Calculated properties

| Compound | Symmetry | Case | Theory | Result | observed |
|---|---|---|---|---|---|
| GaLaTe3 | #2 | - | r2SCAN+rVV10 | crystal density 6.24 g/cm3; E_compound − E_competing phases 33 meV per atom; crystal binding energy relative to isolated atoms 4.07 eV atom⁻¹; density of states at the Fermi level 0.05 per eV per atom | GaLaTe3 (hexagonal): density = 6.41 g/cm³ (X-ray density) |
| Ga4Fe2Ti | #139 | - | r2SCAN meta-GGA | crystal density 6.61 g/cm3; crystal binding energy relative to isolated atoms 3.74 eV atom⁻¹; density of states at the Fermi level 0.488 per eV per atom | - |
| BaTi2O4 | Amm2 | - | r2SCAN+U | crystal density 5.60 g/cm3; E_compound − E_competing phases 30 meV per atom | - |
| Hf4ZrC5 | I4/m | - | r2SCAN meta-GGA | crystal density 11.40 g/cm3; E_compound − E_competing phases 3 meV per atom; crystal binding energy relative to isolated atoms 7.99 eV atom⁻¹; density of states at the Fermi level 0.12 per eV per atom | - |
| La3As4 | #13 | - | r2SCAN+rVV10 | crystal density 6.03 g/cm3; E_compound − E_competing phases 34 meV per atom; crystal binding energy relative to isolated atoms 5.11 eV atom⁻¹; density of states at the Fermi level 0.04 per eV per atom | - |
| HfCuO3 | #7 | - | r2SCAN meta-GGA | crystal density 8.86 g/cm3; E_compound − E_competing phases 67 meV per atom; crystal binding energy relative to isolated atoms 6.28 eV atom⁻¹ | - |
| Fe4S3 | #11 | - | r2SCAN+rVV10 | crystal density 4.62 g/cm3; E_compound − E_competing phases 104 meV per atom; crystal binding energy relative to isolated atoms 4.48 eV atom⁻¹ | - |
| HfInAuO5 | #19 | - | r2SCAN meta-GGA | crystal density 8.67 g/cm3; E_compound − E_competing phases 47 meV per atom; crystal binding energy relative to isolated atoms 5.31 eV atom⁻¹ | - |
| Zn4Ta2N | #98 | - | r2SCAN meta-GGA | crystal density 11.12 g/cm3; E_compound − E_competing phases 216 meV per atom; crystal binding energy relative to isolated atoms 4.05 eV atom⁻¹; density of states at the Fermi level 0.34 per eV per atom | - |
| Ag2Mo3Si5 | #129 | - | r2SCAN meta-GGA | crystal density 7.46 g/cm3; E_compound − E_competing phases 122 meV per atom; crystal binding energy relative to isolated atoms 4.84 eV atom⁻¹; density of states at the Fermi level 0.38 per eV per atom | - |
| MoSnAu2S6 | #44 | - | r2SCAN+rVV10 | crystal density 4.36 g/cm3; E_compound − E_competing phases 378 meV per atom; crystal binding energy relative to isolated atoms 3.67 eV atom⁻¹ | - |
| MgBeS2 | P3m1 | - | r2SCAN+rVV10 | crystal density 2.54 g/cm3; E_compound − E_competing phases 52 meV per atom; crystal binding energy relative to isolated atoms 4.38 eV atom⁻¹; density of states at the Fermi level 0.04 per eV per atom | - |
| AlCu5O4 | #160 | - | r2SCAN meta-GGA | crystal density 5.99 g/cm3; E_compound − E_competing phases 93 meV per atom; crystal binding energy relative to isolated atoms 4.57 eV atom⁻¹; density of states at the Fermi level 0.09 per eV per atom | - |
| Pd2Mn3Ca | #191 | - | r2SCAN meta-GGA | crystal density 6.26 g/cm3; E_compound − E_competing phases 64 meV per atom; crystal binding energy relative to isolated atoms 3.68 eV atom⁻¹; density of states at the Fermi level 0.54 per eV per atom | - |
| TiTe5 | #63 | NM calculation | r2SCAN+rVV10 | crystal density 5.94 g/cm3; crystal binding energy relative to isolated atoms 3.32 eV atom⁻¹; density of states at the Fermi level 0.115 per eV per atom | - |
| TiSc2SrS6 | #62 | - | r2SCAN meta-GGA | crystal density 3.21 g/cm3; E_compound − E_competing phases 33 meV per atom; crystal binding energy relative to isolated atoms 5.26 eV atom⁻¹ | - |